LDA on r2SCAN+rVV10 geometries run on free-standing (001) slab of polar orthorhombic (Pca21) Hf0.5Zr0.5O2 with 6 cation layers, polar axis c, Hf and Zr in alternate planes, with 2 × (O added as a peroxide) on each face per 26 Å² cell, faces named by its polarization as cut (remark: not checked against measurements; the film left that phase as it relaxed, and what it became depends on the search; rough, as the bare film leaves this phase) finished: E_ads per O bound as peroxide (vs. bare film + O2, negative if favorable) = -0.169 eV
scalar-relativistic Hartree-Fock run on isolated neutral Ca–Co atom pair, lowest electronic state found, relative to the separate atoms (remark: not checked against measurements) finished: interatomic potential energy U(r) at r = 0.2 Å = 10139.0 eV, interatomic potential energy U(r) at r = 0.25 Å = 6277.7 eV, interatomic potential energy U(r) at r = 0.3 Å = 4030.1 eV, interatomic potential energy U(r) at r = 0.35 Å = 2700.1 eV, interatomic potential energy U(r) at r = 0.4 Å = 1890.6 eV, interatomic potential energy U(r) at r = 0.45 Å = 1378.0 eV
r2SCAN with semicore states run on amorphous Ga-Zn oxide (Ga:Zn = 1:5), O atom (bonded to 1 Ga and 2 Zn at 1.84 to 1.95 Å), defect-free, quenched sample 1 (remark: such values missed their lab check; a learned potential made the glass; the sign means little, as η is near 1) finished: C_Q(¹⁷O) = 3.89 MHz
LAK on r2SCAN geometries run on amorphous oxide with a metal composition of In:Ga:Zn = 1:3:2, Ga atom (neighbours O at 1.83, 1.83, 1.85 and 1.90 Å; nearest metal Ga at 2.98 Å; 3.55 Å from the defect) at interstitial H (charge 0; as H on metal; nearest metals Zn at 1.7 Å, Zn at 1.9 Å, Zn at 2.7 Å, In at 2.8 Å and Zn at 2.8 Å) (remark: a learned potential made the glass; this form is never the stable one in HSE06) finished: s-orbital spin population in the atom's PAW sphere = -0.001 electrons, p spin population ρp inside the atom's PAW sphere = -0.001 electrons, on-site d spin population (PAW sphere) = 0.002 electrons
r2SCAN with half a core hole run on a-InGaO (In:Ga = 1:1), O atom (neighbours Ga at 1.87 Å (which has 4 O), Ga at 1.91 Å (6 O), In at 2.06 Å (6 O)), defect-free, quenched sample 3, 1 eV broadening, energy scale calibrated to ZnO's measured peak (remark: not checked against measurements; a learned potential made the glass) finished: O K-edge XANES peak height (absolute cross section, peak 1 of 3) = 1.04 Mb, cross section at the 2nd of 3 maxima in the O K-edge NEXAFS = 0.83 Mb, O K-edge XAS peak height (absolute cross section, 3rd of 3 peaks) = 0.96 Mb
r2SCAN run on B substituting for Si at the coincidence interface of B20 CoSi(001) with Ti-terminated TiN(111), one solute atom per 1.15 nm², matched at 6:15 surface cells, rotated by 0°, TiN strained by 1.5% and -2.4% (remark: this method missed its lab check; an idealized interface, with no sites tried inside the TiN; the host has moments that may be an artifact; the interface was relaxed in a higher electronic state; the conductor would break within itself first) finished: Rice-Wang change in work of separation per solute atom, solute on the TiN fracture surface (negative if embrittling) = 2.55 eV, areal change in work of separation caused by the solute (negative if embrittling), solute on the TiN fracture surface = 0.35 J/m^2
CCSD(T)//ωB97X-D3(BJ) run on Cl⁻ production by DEA to gas-phase GeCl2(NH3) with GeCl(NH3) as the neutral fragment (remark: not checked against measurements) finished: thermodynamic threshold energy at 0 K = 0.61 eV
RPBE + dilute-defect thermodynamics run on ZrAl (space group Cmcm), 0.2 at.% excess Zr (remark: the same calculation in r2SCAN missed its lab check on diffusion in compounds) finished: c-axis effective activation energy for diffusion mediated by Al vacancies at 300 °C, E_f + Em = 2.34 eV, c-axis effective activation energy for diffusion mediated by Zr vacancies at 300 °C, E_f + Em = 4.79 eV, total effective activation energy Qc for diffusion parallel to the c axis by the Al antisite/vacancy defect pair at 300 °C, sum of formation and migration terms = 6.94 eV, total effective activation energy Qc for diffusion parallel to the c axis by the Zr antisite/vacancy defect pair at 300 °C, sum of formation and migration terms = 1.89 eV, apparent activation energy for diffusion parallel to c by the Al interstitial mechanism at 300 °C, formation and migration energies combined = 4.36 eV, apparent activation energy for diffusion parallel to c by the Zr interstitial mechanism at 300 °C, formation and migration energies combined = 3.63 eV
ωB97M-V/SMD//B3LYP-D4 with no outer waters run on aqueous conversion of [La(C2H6O7P2)(H2O)6]⁺ (square antiprismatic, singlet, ligand bound by 2 phosphoryl O, protonated at alcohol O and phosphoryl O ×2) to [La(C2H6O7P2)(H2O)5]⁺ (capped octahedral, singlet, ligand bound by 2 phosphoryl O, protonated at alcohol O and phosphoryl O ×2), balanced by liquid water; ligand, in any protonation state: 1-hydroxyethane-1,1-diphosphonate (remark: not checked against measurements) finished: ΔG° at 25 °C = 0.6 kJ/mol
scalar-relativistic r2SCAN run on isolated neutral K–Sc atom pair, lowest electronic state found, relative to the separate atoms (remark: not checked against measurements) finished: interatomic potential energy U(r) at r = 0.2 Å = 7756.7 eV, interatomic potential energy U(r) at r = 0.25 Å = 4983.2 eV, interatomic potential energy U(r) at r = 0.3 Å = 3289.6 eV, interatomic potential energy U(r) at r = 0.35 Å = 2254.7 eV, interatomic potential energy U(r) at r = 0.4 Å = 1602.5 eV, interatomic potential energy U(r) at r = 0.45 Å = 1169.8 eV
r2SCAN+rVV10 run on clean (110) facet of Cu, (dimethylamino)trimethylsilane adsorbed, 1.08 nm² cell finished: adsorption energy of the intact molecule, negative when bound = -1.29 eV
B2GP-PLYP-D3(BJ)//ωB97X-D3(BJ) run on the gas-phase dissociation Si2Br6 → SiBr3SiBr2 + Br, parent molecule: hexabromodisilane (remark: not checked against measurements) finished: bond dissociation energy D_0 = 3.74 eV
RPBE + dilute-defect thermodynamics run on Al6Re (space group Cmcm), aluminum-site vacancy, the 8f Al site (remark: not checked against measurements) finished: effective E_f of the defect in stoichiometric material at low T = 1.08 eV
r2SCAN+rVV10 run on La-substituted Al0.75Sc0.25N in the zinc blende structure, with a La cation site fraction of 2.08%, stress-free, one quasi-random Al35Sc12LaN48 cell (remark: not checked against measurements) finished: unit-cell dimension a = 4.515 Å
PBEsol on HSE06 geometries run on silicon, aluminum substitutional adjacent to a platinum substitutional, charge 0, spin 1/2, about C1 symmetry, nucleus: Si with 1 Pt at 2.34 Å and 3 Si at 2.34 to 2.39 Å, 4.02 Å from the atom with the most spin (remark: the isotropic part lacks core polarization) finished: isotropic HFCC of ²⁹Si = -21.2 MHz, ²⁹Si anisotropic hyperfine parameter b (with A∥ = a + 2b) = -7.00 MHz
transition-state theory on r2SCAN+rVV10 run on amorphous Al2O3 with 7.2 OH/nm², reaction O-H* + AlMe2(OiPr) → O-AlMe2* + iPrOH (AlMe2(OiPr) = isopropoxodimethylaluminium) at a full inhibitor layer of (dimethylamino)trimethylsilane (bound by SiMe3(NMe2) + H* → SiC3H9* + C2H7N; 2.7 per nm²), 1.11 nm² cell, gas at 10 Pa (remark: not checked against measurements; one patch of a glass that a learned potential made; the slab has a lower form; with estimated vibrations) finished: Arrhenius activation energy for product desorption into the gas phase at 250 °C = 0.91 eV, log10 of the pre-exponential factor for product desorption in s⁻¹ at 250 °C = 18.1, 250 °C desorption rate constant of the gaseous product, as log10(k/s⁻¹) = 9.3
PBEsol run on ZrO2:Mg (Pca2₁, 3.12% cation-site substitution, 1.56% of O sites vacant for charge balance), (111) film at +3% biaxial strain, one quasi-random Zr31MgO63 cell (remark: not checked against measurements; the polar phase is strongly distorted) finished: unit-cell dimension a = 5.281 Å, lattice constant b = 5.123 Å, unit-cell parameter c = 5.116 Å
rev-vdW-DF2 run on *CH3CC + *O → *CH2CC + *OH on Mo(321) finished: C-H bond length in the transition state (breaking bond) = 1.53 Å, TS H···O distance (bond formation) = 1.16 Å, magnitude of the TS imaginary frequency with the slab atoms held fixed = 1151 1/cm, Bader charge on the adsorbate in the transition state (net) = -2.16 e, ZPE difference between transition state and initial state = -0.13 eV
rev-vdW-DF2 run on cyclo[C(CH2CH3)(SiCl3)CHCHCHCH] adsorbed on Ni/Si-terminated NiSi(010) (axes b < a < c) finished: minimum bond length from adsorbed-species carbon to surface silicon = 1.94 Å, minimum bond length from adsorbed-species carbon to surface nickel = 2.16 Å, longest C–C bond in the adsorbed species = 1.55 Å, d_C–Si of the adsorbed species = 1.94 Å, d_Si–Cl of the adsorbed species = 2.06 Å
RPBE//rev-vdW-DF2 run on surface reaction SiCl2(a) → SiCl(a) + Cl(a) on the Si termination of hexagonal MoSi2(10-11) (remark: not checked against measurements) finished: ΔE of reaction with adsorbates at infinite separation = -0.35 eV
r2SCAN with HSE06 band edges run on zinc-blende CdS (space group F-43m), interstitial C, in the growth that favours it most, with chemical potentials relative to the elements of 0 eV for C (remark: a lower state may be missing; an unsure finite-size correction; not checked against measurements) finished: formation energy at the VBM for charge state +4 = 1.80 eV, formation energy at the VBM for charge state +3 = 2.10 eV
r2SCAN + a Boltzmann size-effect model run on MgAlSi (space group Pnma), (101) top surface, current in that plane and perpendicular to [010], single crystal with fully diffuse surfaces (remark: not checked against measurements; its bulk resistivity comes from a calculation that missed its lab check) finished: film resistivity ρ at t = 5 nm, T = 295 K = 38.2 μΩ cm, film resistivity ρ at t = 10 nm, T = 295 K = 29.7 μΩ cm, film resistivity ρ at t = 20 nm, T = 295 K = 25.1 μΩ cm
TASK on r2SCAN geometries run on F-43m 3C-SiC with Bi impurities filling 3.7% of the C sites (N_Bi = 1.8×10²¹ cm⁻³), periodic array of neutral dopants, at the undoped r2SCAN lattice, no spin-orbit coupling (remark: not checked against measurements) finished: height of the Fermi level above the conduction band bottom in the undoped crystal with the same free-electron density and a uniform neutralising background = 0.766 eV
r2SCAN run on amorphous oxide with a metal composition of In:Ga:Zn = 2:1:1, Zn atom (bonded to 4 O and 1 H; to 4 O without the defect; 1.86 Å from the defect) at interstitial H (charge -1; as H on metal; nearest metals In at 1.8 Å, Zn at 1.9 Å, Zn at 1.9 Å, Zn at 2.3 Å and Ga at 3.2 Å) (remark: such values missed their lab check; a learned potential made the glass; usually not the lowest form at this charge) finished: electric quadrupole interaction constant C_Q(⁶⁷Zn) = -13.8 MHz, electric field gradient asymmetry parameter = 0.74
r2SCAN + spin-orbit coupling run on Ni5Ge3 (space group C2/c), r2SCAN structure, axes c < b < a finished: ρ×λ figure of merit (constant mean free path, from the isotropic average of the conductivity tensor) = 14.1 ×10⁻¹⁶ Ω m²
rev-vdW-DF2 run on CH2CHCHC* on γ-TiAl(110) with Al termination finished: q_Bader(ads) = -2.41 e, ΔΦ_ads at an area of 1.37 nm² per adsorbate = -0.20 eV, highest unscaled harmonic adsorbate frequency ω_max = 3035 1/cm
r2SCAN-D4/SMD//B3LYP-D4 run on aqueous-phase Ge–H bond breaking induced by HF2⁻ in the Ge(SiH3)2(OH)–H cluster representing SiGe, 3 further explicit waters, etchant at 1 mol/L, direct path with no adduct (remark: this method missed its lab check; the change with temperature is unreliable; ωB97M-V's barriers for Ge and SiGe are far above those from measured etch rates) finished: log₁₀(k_TST/s⁻¹) per bond (80 °C, [etchant] = 1 M) = -2.5
HSE06 on r2SCAN geometries run on amorphous oxide with a metal composition of In:Ga:Zn = 3:1:1, In atom (bonded to 6 O at 2.07 to 2.51 Å), defect-free, quenched sample 1 (remark: such values missed their lab check, which had only other elements; a learned potential made the glass) finished: QCC C_Q for In-115 = -321 MHz
HSE06 run on monoclinic gallium oxide, nitrogen on the oxygen site adjacent to a gallium-site vacancy, in its lowest form at each charge (remark: the supercell may bias an open shell's anisotropy; not checked against measurements) finished: lowest principal value of the defect elastic dipole, q = +3, Fermi energy at the valence-band maximum (expansion positive) = -5.6 eV, middle of the three eigenvalues of the elastic dipole P, charge state q = +3, Fermi level pinned at the VBM, P > 0 for expansion = -1.8 eV, P1 in the +3 charge state for EF = Ev (elastic dipole principal values ordered P1 ≥ P2 ≥ P3, positive for dilatation of the crystal) = 6.6 eV
scalar-relativistic MP2 run on isolated neutral Zn–Pb atom pair, lowest electronic state found, head-on collision, by centre-of-mass energy (remark: not checked against measurements) finished: classical turning point at 300 eV = 0.921 Å
r2SCAN on rescaled PBEsol geometries run on platinum (space group Fm-3m), suspended 0.93 nm diameter [111]-oriented nanowire, 31 atoms per repeat finished: g(EF), electronic density of states per atom at the Fermi level = 2.27 states/(eV atom)
r2SCAN-D4/SMD//B3LYP-D4 with no outer waters run on the aqueous equilibrium [Ge(OH)6]²⁻ + H3PO4 ⇌ [Ge(HPO4)(OH)4]²⁻ + 2 H2O, ligand, in any protonation state: phosphate (remark: not checked against measurements, and ωB97M-V/SMD's mean absolute error on binding constants is 8.1 log units) finished: logarithm of the equilibrium constant (log_10 K) at 25 °C = 22.8